First-principles data

formula & space group & functional & result \\
\hline
Co$_6$Ge$_2$P & P$\bar{6}$2m & DFT (r2SCAN) & mean Bader charge on cobalt atoms 0.12 e; mean Bader charge on germanium atoms -0.11 e; mean Bader charge on phosphorus atoms -0.53 e \\
Ti$_2$CTe$_2$ & P$\bar{3}$m1 & r²SCAN+rVV10 & mean Bader charge on titanium atoms 1.57 e; mean Bader charge on carbon atoms -2.05 e; mean Bader charge on tellurium atoms -0.55 e \\